Computed values

| Compound | Space group | System | Method | Remark | Result | experimental value |
|---|---|---|---|---|---|---|
| ZnSn4Se5 | No. 139 | - | PBE | doubtful | DOS near E_F (about ±0.2 eV) 0.079 states/eV per atom | - |
| LuNbSe4 | - | sheet, -0.75% uniaxial strain in its plane, at right angles to a shortest lattice vector | PBE | - | DOS near E_F (about ±0.2 eV) 0.159 states/eV per atom; strain energy 0.440 meV per atom; uniaxial stress (tension positive) -0.404 N/m | - |
| nickel oxide (NiO) | - | nanosheet, +2.4% in-plane uniaxial strain perpendicular to the shortest lattice vector, other dimensions fixed | WC | - | DOS near E_F (about ±0.2 eV) 0.680 states/eV per atom; degree of spin polarisation around E_F -42.22 %; maximum spin magnetic moment on a single atom 0.883 μB | - |
| PdCo2Fe3 | No. 123 | - | optB88-vdW | - | DOS near E_F (about ±0.2 eV) 0.730 states/eV per atom; degree of spin polarisation around E_F -61.23 %; maximum spin magnetic moment on a single atom 2.753 μB | - |
| ordered Sn0.5Ge0.5Pb3 | No. 111 | biaxially strained by +1.5% in the (001) plane | PBE | - | DOS near E_F (about ±0.2 eV) 0.285 states/eV per atom; strain energy 1.558 meV per atom; average of the two in-plane principal stresses (tension taken as positive) 0.393 GPa | - |
| Ni2AuPtSi2 | No. 156 | - | revPBE | - | DOS near E_F (about ±0.2 eV) 0.357 states/eV per atom | - |
| B2 cobalt aluminide | - | -1% [111] uniaxial strain | RPBE | - | DOS near E_F (about ±0.2 eV) 0.457 states/eV per atom; mean Fermi speed 2.974 10⁵ m/s; strain energy 1.327 meV per atom; σ_uniaxial (tensile > 0) -3.388 GPa | - |
| PtNi3Al4 | P4/mmm | - | rSCAN | - | DOS near E_F (about ±0.2 eV) 0.393 states/eV per atom | - |
| Mo3Ti | Pm-3n | - | PBEsol | doubtful | DOS near E_F (about ±0.2 eV) 1.030 states/eV per atom | - |
| Bi2Ag2S3Te3 | No. 8 | - | PBEsol | - | DOS near E_F (about ±0.2 eV) 0.269 states/eV per atom | - |
| In2CuO4 | I4/mmm | - | PBEsol | - | DOS near E_F (about ±0.2 eV) 0.105 states/eV per atom | - |
| YAl2 | Fd-3m | - | SCAN | - | DOS near E_F (about ±0.2 eV) 0.527 states/eV per atom | - |
| RuRhCo2 | Cmmm | +1.6% biaxial strain in the (001) plane, other dimensions held | r2SCAN+rVV10 | - | DOS near E_F (about ±0.2 eV) 0.947 states/eV per atom; mean Fermi speed 3.479 10⁵ m/s; degree of spin polarisation around E_F -23.93 %; maximum spin magnetic moment on a single atom 2.118 μB | - |
| MoCu | P4/mmm | - | revPBE | - | DOS near E_F (about ±0.2 eV) 0.724 states/eV per atom; mean Fermi speed 5.549 10⁵ m/s | - |
| InNbP2I2 | P2/m | - | LDA | doubtful | DOS near E_F (about ±0.2 eV) 0.544 states/eV per atom | - |
| TaTiBa2O6 | No. 123 | - | PBE+rVV10L | - | DOS near E_F (about ±0.2 eV) 0.235 states/eV per atom | - |
| GeV2C2Sn | No. 156 | - | revPBE | - | DOS near E_F (about ±0.2 eV) 0.776 states/eV per atom | - |
| Hg3Ta | No. 221 | - | r2SCAN | doubtful | DOS near E_F (about ±0.2 eV) 0.319 states/eV per atom; mean Fermi speed 6.304 10⁵ m/s | - |
| MoNb2TiN4 | No. 156 | biaxially strained by +0.5% in the (11-20) plane | revPBE | - | DOS near E_F (about ±0.2 eV) 0.392 states/eV per atom | - |
| Ba2Ge3 | No. 44 | - | PBE | - | DOS near E_F (about ±0.2 eV) 0.645 states/eV per atom | - |
| CoRhNiAl3 | P3m1 | on the lattice of IrRhNiAl3 | PBE | - | DOS near E_F (about ±0.2 eV) 0.598 states/eV per atom; degree of spin polarisation around E_F -1.57 %; maximum spin magnetic moment on a single atom 0.528 μB | - |
| HfZr2N3 | I4/mmm | -1% biaxial strain in the (100) plane | PBE | - | DOS near E_F (about ±0.2 eV) 0.299 states/eV per atom | - |
| tungsten phosphide (WP) | No. 194 | at 2.5 GPa, starting from the wurtzite structure | PBEsol | - | DOS near E_F (about ±0.2 eV) 0.923 states/eV per atom; mean Fermi speed 4.219 10⁵ m/s; ΔH relative to the WC structure type 812.4 meV per atom | - |
| Al2CoMn | No. 123 | - | PW91 | - | DOS near E_F (about ±0.2 eV) 0.438 states/eV per atom; mean Fermi speed 4.059 10⁵ m/s; degree of spin polarisation around E_F -5.71 %; maximum spin magnetic moment on a single atom 2.248 μB | - |
| Co6WNb | No. 187 | - | r2SCAN | - | DOS near E_F (about ±0.2 eV) 0.455 states/eV per atom; degree of spin polarisation around E_F -26.07 %; maximum spin magnetic moment on a single atom 0.754 μB | - |
| CrTaO2S2 | Cmmm | on the lattice of CrVO2S2 | LDA | - | DOS near E_F (about ±0.2 eV) 0.391 states/eV per atom; degree of spin polarisation around E_F 40.57 %; maximum spin magnetic moment on a single atom 2.393 μB | - |
| NiMoP2 | P63/mmc | +1.2% uniaxial strain along [0001] | PBEsol | - | DOS near E_F (about ±0.2 eV) 0.312 states/eV per atom; strain energy 1.705 meV per atom; σ_uniaxial (tensile > 0) 2.964 GPa | - |
| Fe2PtPd | Cmmm | on the lattice of Fe2PtNi | LDA | - | DOS near E_F (about ±0.2 eV) 0.638 states/eV per atom; mean Fermi speed 4.318 10⁵ m/s; degree of spin polarisation around E_F -29.52 %; maximum spin magnetic moment on a single atom 2.724 μB | - |
| Nb2Ta2TiN5 | No. 12 | (010) plane strained biaxially by +3%, remaining dimensions unchanged | r2SCAN+SOC | - | DOS near E_F (about ±0.2 eV) 0.355 states/eV per atom | - |
| Sn2Ni3Sb2 | No. 12 | +1.5% [001] uniaxial strain | PBE | - | DOS near E_F (about ±0.2 eV) 0.401 states/eV per atom | - |
| ZnSnAs2 | R3m | - | PBEsol | - | DOS near E_F (about ±0.2 eV) 0.073 states/eV per atom; Hill-averaged shear modulus G_H 28.01 GPa; E_VRH 72.53 GPa; structural energy difference relative to the I-42d form 33.24 meV per atom; ν_VRH 0.295; polycrystalline P-wave velocity 4.168 km s⁻¹ | ZnSnAs2 (I-42d): Young's modulus 98 GPa |
| VTiHf2N4 | No. 99 | -3.6% [100] uniaxial strain | r2SCAN | - | DOS near E_F (about ±0.2 eV) 0.483 states/eV per atom; σ_uniaxial (tensile > 0) -16.64 GPa | - |